{"formula": "atomic oxygen on Ir(111)", "case": "1.7 O/nm², most stable site", "xc": "rev-vdW-DF2", "frozen-host frequency of the lowest-lying of the three vibrational modes of the oxygen atom [cm^-1]": 342, "O vib. freq. (fixed host, 2nd highest of 3 modes) [cm^-1]": 350, "O vibrational frequency (highest of three modes, frozen lattice) [cm^-1]": 486}
{"formula": "amorphous SiO2 surface with an OH density of 4.1 nm⁻²", "case": "ZrCl4 adsorbed on a full inhibitor layer of (dimethylamino)trimethylsilane (bound by SiMe3(NMe2) + H* → SiC3H9* + C2H7N; 2.8 per nm²), 10 Pa gas pressure, 1.45 nm² cell", "xc": "transition-state theory on rev-vdW-DF2//r2SCAN+rVV10", "remark": "not checked against measurements; one patch of a glass that a learned potential made; the slab has a lower form; with estimated vibrations", "log10 of the equilibrium fractional coverage by the intact molecule at 250 °C, ignoring reactions": -9.2}
{"formula": "substitutional N at the O site in a-InGaZnO with In:Ga:Zn = 2:1:3", "case": "at an O position whose bonds measured 1.85 and 2.10 Å to Zn and 2.15 Å to In before the defect was introduced", "xc": "HSE", "remark": "a learned potential made the glass; not checked against measurements, and a related check on crystals missed; a single hole may be bound too weakly; one site in one model", "effective Hubbard correlation energy U of the defect [eV]": -0.49}
{"formula": "P at the coincidence interface of Ru(0001) with Si-terminated 3C-SiC(111)", "case": "substituting for Ru 1.2 Å from the interface plane, one solute atom per 0.76 nm², matched at 4:3 surface cells, rotated by 30°, SiC strained by 1.4% and 1.4%", "xc": "r²SCAN", "remark": "not checked against measurements; an idealized interface, with no sites tried inside the SiC", "segregation energy relative to a substitutional site in bulk Ru (negative = favorable segregation) [eV]": -0.89}
{"formula": "bare GaN(10-10)", "case": "etch step *GaCl + Cl2(g) → *GaCl-Cl + Cl (on 1 N) (Cl2 splitting its Cl-Cl bond; once the site has reacted with 1 Cl2), 0.99 nm² cell", "xc": "HSE06-D3(BJ)//r2SCAN+rVV10", "remark": "not checked against measurements; a barrierless path may exist; a higher saddle may lie on the way; a lower path may exist; the saddle covers only a later part of the step", "transition-state energy relative to the initial state of the path [eV]": 0.61, "TS energy relative to separated reactants [eV]": -2.35}
{"formula": "bare, unpassivated (110) RuAl", "case": "surface Al atom (bonded to 6 Ru and 3 Al, and to 2 C of the adsorbate; 0.1 Å below the adsorbate-free surface's top heavy atom) beside intact adsorbed (benzene)(1,3-cyclohexadiene)ruthenium, adsorbed at an areal density of 1.00/nm²", "xc": "r2SCAN ΔSCF on r2SCAN+rVV10 geometries", "remark": "its lab check passed, but had no case like this; partly dissociated, with a bond stretched by over 18%; at best metastable, as a reacted form is lower", "Al 2p3/2 binding energy shift relative to the substrate peak [eV]": 0.52, "Al 2p3/2 core-level shift excluding final-state screening, relative to the same line of the substrate [eV]": 0.63, "final-state (screening) contribution to the Al 2p3/2 binding energy shift from the substrate line [eV]": -0.11}
{"formula": "Co–Pb pair (neutral atoms, isolated)", "case": "lowest state found, E(AB) − E(A) − E(B)", "xc": "scalar-relativistic ωB97M-V", "remark": "not checked against measurements", "pair interaction energy at an interatomic distance of 0.8 Å [eV]": 482.7, "pair interaction energy at an interatomic distance of 0.9 Å [eV]": 298.9}
{"formula": "monoclinic hafnium(IV) oxide", "case": "Ti at the Hf position (Ti_Hf), lowest-energy configuration for each charge state", "xc": "HSE", "remark": "not checked against measurements", "charge-state -1 relaxation volume, Fermi level pinned to the valence band edge [Å3]": -1.5, "relaxation volume in charge state -1 with the Fermi level at the conduction band minimum [Å3]": -1.5}
{"formula": "missing O atom with 2 H atoms added, near the boundary of amorphous Al2O3 on amorphous InGaZnO4", "case": "in the amorphous InGaZnO4, 6.6 Å away from interface 2", "xc": "HISS", "remark": "one site in one model; one charge is only metastable; the glass itself may hold the carrier; the passivant doesn't stay bonded at the defect; a nearby site is lower; a lower state of another sort isn't counted; includes a wider rearrangement of the stack; an unsure charge correction; the same calculation in HSE06 missed its lab check", "(+4/+3) charge transition level above the VBM of amorphous InGaZnO4 [eV]": 3.77}
{"formula": "a Si dangling bond (backed by three Si) near the interface of SiO2 on Si0.75Ge0.25(001) strained to Si", "case": "0.8 Å into the Si0.75Ge0.25 from interface 2, total charge 0, reaction: Si-H + H′2 → Si-H′ + HH′", "xc": "HISS", "remark": "one path at one site in one model; the same calculation in HSE06 missed its lab check", "initial state (IS) energy with the noninteracting neutral passivated defect and H2 gas molecule as the reference [eV]": 0.28, "transition-state energy relative to the isolated neutral passivated site and gas-phase H2 [eV]": 2.93, "energy of the final configuration relative to an isolated uncharged passivated centre and one H2 molecule in vacuum [eV]": 0.27}
{"formula": "polar orthorhombic (Pca21) HfO2 with Al on 6.25% of the cation sites and compensating vacancies on 1.56% of the O sites", "case": "(001) film at -2% biaxial strain, one quasi-random Hf30Al2O63 cell, lowest unconstrained path found for polarization reversal in 32 formula units", "xc": "r2SCAN+rVV10", "volume per cation at the transition state [Å3]": 31.98, "theoretical band-gap energy (at the transition state) [eV]": 4.34}
{"formula": "gaseous GaMe(nPr)", "case": "name: methyl(propyl)gallium", "xc": "binary-encounter-Bethe (BEB) theory on Hartree-Fock orbitals with an ωB97M-V threshold", "remark": "not checked against measurements", "ionization rate constant Kiz for Maxwellian electrons at Te = 2 eV [m³/s]": 8.2e-16, "ionization rate constant Kiz for Maxwellian electrons at Te = 3 eV [m³/s]": 4.4e-15, "ionization rate constant Kiz for Maxwellian electrons at Te = 5 eV [m³/s]": 2.3e-14, "ionization rate constant Kiz for Maxwellian electrons at Te = 10 eV [m³/s]": 1.1e-13}